Simulation summary

formula & symmetry & functional & result \\
\hline
NaLiH2 & R-3m & r2SCAN+U ΔSCF & Stokes shift ΔS of Eu²⁺ 0.38 eV; energy separation from the Eu²⁺ 5d level up to the CBM 2.35 eV \\
K2NaAlP2 & Ibam & r2SCAN+U ΔSCF & Stokes shift ΔS of Eu²⁺ 0.21 eV \\
CsBaBr$_{3}$ & R3c & r2SCAN+U ΔSCF & Stokes shift ΔS of Eu²⁺ 0.29 eV; energy separation from the Eu²⁺ 5d level up to the CBM 0.83 eV \\
NaLiSe & P6$_{3}$/mmc & r2SCAN+U ΔSCF & Stokes shift ΔS of Eu²⁺ 0.22 eV; energy separation from the Eu²⁺ 5d level up to the CBM 0.46 eV \\
NaLiMgSe2 & P3m1 & r2SCAN+U ΔSCF & Stokes shift ΔS of Eu²⁺ 0.18 eV; energy separation from the Eu²⁺ 5d level up to the CBM 0.16 eV \\